Computed values

1. iodine-doped CdTe (F-43m) with a dopant concentration of 9.0×10²⁰ atoms/cm³ (6.25% of the tellurium replaced), neutral dopants in a periodic supercell, lattice constants fixed at the undoped r2SCAN+rVV10 values, without SOC: HSE06 on r2SCAN geometries (remark: not checked against measurements; the sampled k-points may miss some valleys) height of the Fermi level above the conduction band bottom in the undoped crystal with the same free-electron density and a uniform neutralising background 1.227 eV
2. c-SrTiO3:Sb (Pm-3m) with Sb_Ti on 6.25% of Ti sites, 1.0×10²¹ cm⁻³, periodically repeated neutral dopants, lattice constants fixed at the undoped r2SCAN values, no SOC: DFT (r2SCAN) (remark: not checked against measurements; forms that distort the whole host were lower) rigid-band Fermi level above the CBM of the pristine host at the same electron density 0.151 eV, density of states at EF with the host bands unperturbed and EF shifted to give the same electron concentration 1.3e+22 per eV per cm³
3. anatase TiO2 (I41/amd) with Sb/(Sb+Ti) = 3.12% (9.1×10²⁰ cm⁻³), periodically repeated neutral dopants, lattice constants fixed at the undoped r2SCAN values, no SOC: TASK on r2SCAN geometries (remark: not checked against measurements) height of the Fermi level above the conduction band bottom in the undoped crystal with the same free-electron density and a uniform neutralising background 0.303 eV
4. Zn2SnO4 (P4122) with 12.5% In substitution for Zn (3.1×10²¹ cm⁻³), periodic neutral impurity centers of point group 2, first coordination shell of 4 O, pristine r2SCAN lattice vectors, non-SOC calculation: TASK on r2SCAN geometries (remark: not checked against measurements; another form is close in energy, and other methods may prefer it; the Fermi level is uncertain) εF − εc 1.812 eV
5. MgZnO2:F (space group Pmc2₁) with F substituting 6.25% of O, [F_O] = 2.6×10²¹ cm⁻³, ordered alloy, periodic array of neutral dopants, site beside 2 Mg and 2 Zn, at the undoped r2SCAN lattice, site symmetry m, no spin-orbit coupling: TASK on r2SCAN geometries (remark: not checked against measurements; another form is close in energy, and other methods may prefer it) height of the Fermi level above the conduction band bottom in the undoped crystal with the same free-electron density and a uniform neutralising background 1.511 eV
6. c-SrTiO3:Ta (Pm-3m) with Ta_Ti on 12.5% of Ti sites, 2.1×10²¹ cm⁻³, periodically repeated neutral dopants, lattice constants fixed at the undoped r2SCAN values, no SOC: TASK on r2SCAN geometries (remark: not checked against measurements; forms that distort the whole host were lower) rigid-band Fermi level above the CBM of the pristine host at the same electron density 0.203 eV, density of states at EF with the host bands unperturbed and EF shifted to give the same electron concentration 1.7e+22 per eV per cm³
7. MgZnO2:Ce (space group Pmc2₁) with Ce substituting 12.5% of Mg, [Ce_Mg] = 2.6×10²¹ cm⁻³, ordered-alloy model without spin-orbit coupling, periodic arrangement of neutral dopant atoms, undoped bulk r2SCAN cell dimensions: LAK on r2SCAN geometries (remark: not checked against measurements) rigid-band Fermi level above the CBM of the pristine host at the same electron density 1.553 eV, density of states at EF with the host bands unperturbed and EF shifted to give the same electron concentration 3.4e+21 per eV per cm³
8. Zn2SnO4 (P4122) with Hf on 3.12% of the Zn sites (7.7×10²⁰ cm⁻³), periodic array of neutral dopants, site beside 6 O, at the undoped r2SCAN lattice, no spin-orbit coupling: DFT (r2SCAN) (remark: not checked against measurements) εF − εc 1.368 eV